The neutral Vac_N defect (site 4 of 4) in yttrium scandium aluminum nitride (Y₆ScAlN₈) (space group P2/m) (32-atom cell) was studied in r2SCAN meta-GGA, where its avg. 1NN radial relaxation around the defect (+ outward, − inward) equals 0.061 Å and its largest host-atom relaxation distance equals 0.318 Å.
Within r2SCAN meta-GGA, the neutral Vac_Al defect (4-fold site) in barium magnesium aluminum silicide (BaMgAl₂Si) (space group Imm2) (25-atom cell) is found to have an avg. 1NN radial relaxation around the defect (+ outward, − inward) of 0.165 Å and a largest host-atom relaxation distance of 0.236 Å.
The neutral Pd_Au defect in Pd-Au-Zn compound Pd₂AuZn₃ (space group P4/mmm) (24-atom cell) was studied in r2SCAN meta-GGA, where its avg. 1NN radial relaxation around the defect (+ outward, − inward) equals -0.028 Å and its largest host-atom relaxation distance equals 0.043 Å.
Within r2SCAN meta-GGA, a neutral Ir-on-Ga antisite in Ti5IrGa2 (space group I4/mmm) (32-atom cell) is found to have an avg. 1NN radial relaxation around the defect (+ outward, − inward) of -0.002 Å and a largest host-atom relaxation distance of 0.075 Å.
Within r2SCAN+D3(BJ), the neutral Vac_Hf defect (site 1 of 2) in hafnium zirconium niobium sulfide (Hf₂Zr₂NbS₁₀) (space group P3m1) (45-atom cell) is found to have an avg. 1NN radial relaxation around the defect (+ outward, − inward) of -0.255 Å and a largest host-atom relaxation distance of 0.764 Å.
Within r2SCAN meta-GGA, the neutral Vac_Fe defect (next to 4 Fe, 4 Ni and 4 Pt) in Mn-Fe-Pt-Ni compound MnFe₂PtNi₂ (space group P4mm) (54-atom cell) (remark: not the ground state) is found to have an avg. 1NN radial relaxation around the defect (+ outward, − inward) of -0.028 Å and a largest host-atom relaxation distance of 0.107 Å.
Within r2SCAN meta-GGA, the neutral Vac_Pd defect in Ti₂Pd₂Ni₂InAl (space group P-4m2) (32-atom cell) is found to have an avg. 1NN radial relaxation around the defect (+ outward, − inward) of -0.057 Å and a largest host-atom relaxation distance of 0.147 Å.
A neutral Ga vacancy (site 7 of 7) in Ga7P3AsSb3 (space group Cm) (42-atom cell) was studied in r2SCAN meta-GGA, where its avg. 1NN radial relaxation around the defect (+ outward, − inward) equals -0.507 Å and its largest host-atom relaxation distance equals 2.125 Å.
Within r2SCAN meta-GGA, the neutral Vac_N defect (next to 4 Al) in AlBN₂ (space group P-4m2) (32-atom cell) is found to have an avg. 1NN radial relaxation around the defect (+ outward, − inward) of -0.036 Å and a largest host-atom relaxation distance of 0.087 Å.
A neutral Se vacancy in AsSeCl (space group C2/m) (36-atom cell) was studied in rVV10, where its avg. 1NN radial relaxation around the defect (+ outward, − inward) equals -0.177 Å and its largest host-atom relaxation distance equals 0.468 Å.
The neutral Vac_Ge defect (site 6 of 6) in Ge₆SiC (space group P1) (32-atom cell) was studied in DFT (PBEsol), where its avg. 1NN radial relaxation around the defect (+ outward, − inward) equals -0.515 Å and its largest host-atom relaxation distance equals 0.846 Å.
The neutral Vac_O defect (site 3 of 3) in Y₃PO₃ (space group P-1) (28-atom cell) was studied in r2SCAN meta-GGA, where its avg. 1NN radial relaxation around the defect (+ outward, − inward) equals 0.058 Å and its largest host-atom relaxation distance equals 0.132 Å.
Within r2SCAN meta-GGA, the neutral Ag_La defect (14-fold site) in La-Ag-In compound La₅Ag₂In (space group I4/mcm) (32-atom cell) is found to have an avg. 1NN radial relaxation around the defect (+ outward, − inward) of -0.103 Å and a largest host-atom relaxation distance of 0.256 Å.
The neutral Vac_Sr defect in strontium rhodium palladium antimonide (Sr₂Rh₄PdSb₃) (space group P-4m2) (30-atom cell) was studied in r2SCAN meta-GGA, where its avg. 1NN radial relaxation around the defect (+ outward, − inward) equals -0.019 Å and its largest host-atom relaxation distance equals 0.106 Å.
The neutral Mo_V defect in V-Mo-Al compound V₆MoAl (space group Pm-3) (32-atom cell) was studied in r2SCAN meta-GGA, where its avg. 1NN radial relaxation around the defect (+ outward, − inward) equals 0.015 Å and its largest host-atom relaxation distance equals 0.034 Å.
Within r2SCAN meta-GGA, the neutral Vac_Co defect in Nb-Rh-Co compound Nb₂RhCo₂ (space group P4/mbm) (30-atom cell) is found to have an avg. 1NN radial relaxation around the defect (+ outward, − inward) of -0.054 Å and a largest host-atom relaxation distance of 0.159 Å.
A neutral Sr vacancy (20-fold site) in Sr3Pd8Au (space group C2/m) (36-atom cell) was studied in r2SCAN meta-GGA, where its avg. 1NN radial relaxation around the defect (+ outward, − inward) equals -0.085 Å and its largest host-atom relaxation distance equals 0.412 Å.
The neutral Vac_Cu defect (12-fold site) in Cu-Zn compound Cu₇Zn₂ (space group P-62m) (27-atom cell) was studied in r2SCAN meta-GGA, where its avg. 1NN radial relaxation around the defect (+ outward, − inward) equals -0.035 Å and its largest host-atom relaxation distance equals 0.265 Å.
Within r2SCAN meta-GGA, the neutral Vac_Ge defect (site 2 of 4) in ordered Sn₀.₁₂₅Ge₀.₆₂₅Si₀.₂₅ (space group Amm2) (32-atom cell) is found to have an avg. 1NN radial relaxation around the defect (+ outward, − inward) of 0.048 Å and a largest host-atom relaxation distance of 0.334 Å.
The neutral Sc_Zr defect in Sc-Zr-Pd-Ga compound ScZrPd₄Ga₂ (space group P-6m2) (32-atom cell) was studied in r2SCAN meta-GGA, where its avg. 1NN radial relaxation around the defect (+ outward, − inward) equals 0.008 Å and its largest host-atom relaxation distance equals 0.015 Å.
A neutral Rb vacancy in RbCl2 (space group I4/mmm) (30-atom cell) was studied in DFT (PBEsol), where its avg. 1NN radial relaxation around the defect (+ outward, − inward) equals 0.210 Å and its largest host-atom relaxation distance equals 0.256 Å.
The neutral Vac_N defect (site 1 of 3) in GaAl₅N₃As₃ (space group P1) (24-atom cell) was studied in r2SCAN meta-GGA, where its avg. 1NN radial relaxation around the defect (+ outward, − inward) equals -0.059 Å and its largest host-atom relaxation distance equals 0.461 Å.
The neutral Vac_O defect (site 1 of 3) in Ruddlesden–Popper K₂SrTa₂O₇ (24-atom cell) was studied in r2SCAN meta-GGA, where its avg. 1NN radial relaxation around the defect (+ outward, − inward) equals 0.086 Å and its largest host-atom relaxation distance equals 0.086 Å.
The neutral Vac_As defect (site 1 of 2) in ordered InAs₀.₇₅Sb₀.₂₅ (space group I-42m) (32-atom cell) was studied in r2SCAN meta-GGA, where its avg. 1NN radial relaxation around the defect (+ outward, − inward) equals -0.222 Å and its largest host-atom relaxation distance equals 0.231 Å.
Within r2SCAN meta-GGA, the neutral W_Zr defect in zirconium tantalum tungsten carbide (Zr₂Ta₃WC₆) (space group P-3m1) (36-atom cell) is found to have an avg. 1NN radial relaxation around the defect (+ outward, − inward) of -0.040 Å.
Within r2SCAN meta-GGA, a neutral Sc vacancy in Mg2ScVO6 (space group R3) (40-atom cell) is found to have an avg. 1NN radial relaxation around the defect (+ outward, − inward) of 0.167 Å and a largest host-atom relaxation distance of 0.271 Å.
Within r2SCAN meta-GGA, the neutral Vac_Al defect (8-fold site) in Ru-Ni-Al compound RuNi₄Al₅ (space group P4/m) (30-atom cell) is found to have an avg. 1NN radial relaxation around the defect (+ outward, − inward) of -0.023 Å and a largest host-atom relaxation distance of 0.026 Å.
Within r2SCAN meta-GGA, the neutral Vac_Hf defect in hafnium titanium nitride (Hf₆TiN₇) (space group R-3) (28-atom cell) is found to have an avg. 1NN radial relaxation around the defect (+ outward, − inward) of 0.093 Å and a largest host-atom relaxation distance of 0.148 Å.
The neutral Vac_N defect (site 1 of 2) in Al₄N₃P (space group Cmc2₁) (48-atom cell) was studied in HSE06 hybrid DFT, where its avg. 1NN radial relaxation around the defect (+ outward, − inward) equals 0.031 Å and its largest host-atom relaxation distance equals 0.253 Å.
The neutral Sb_Ga defect (next to 2 P and 2 Sb) in InGaPSb (space group Pmm2) (32-atom cell) was studied in r2SCAN meta-GGA, where its avg. 1NN radial relaxation around the defect (+ outward, − inward) equals 0.201 Å and its largest host-atom relaxation distance equals 0.413 Å.
Within r2SCAN meta-GGA, a neutral vanadium antisite on the Al site in vanadium aluminum nitride (V₂AlN) (space group R-3m) (28-atom cell) is found to have an avg. 1NN radial relaxation around the defect (+ outward, − inward) of -0.031 Å and a largest host-atom relaxation distance of 0.035 Å.
Within r2SCAN+rVV10, the neutral Mo_W defect (next to 3 Se and 3 Te) in W₃MoSe₄Te₄ (space group P-6m2) (48-atom cell) is found to have an avg. 1NN radial relaxation around the defect (+ outward, − inward) of 0.000 Å and a largest host-atom relaxation distance of 0.009 Å.